DFT results

B-Nb2O5 (C2/c) was studied in RPBE//rev-vdW-DF2 (remark: not checked against measurements; has imaginary modes), where its ΔH_f(298 K) from Nb(s) and O2(g, 1 bar), harmonic approximation equals -2.456 eV per atom.
α-B6O was studied in rev-vdW-DF2 (remark: not checked against measurements), where its harmonic formation enthalpy at 298 K relative to α-B and gaseous O2 at 1 bar equals -0.723 eV per atom.
Within RPBE//rev-vdW-DF2, CaF2-type PtAl2 is found to have a harmonic formation enthalpy at 298 K of -0.878 eV per atom.
WAl4 (Cm) was studied in optB88-vdW//rev-vdW-DF2, where its harmonic formation enthalpy at 298 K equals -0.170 eV per atom.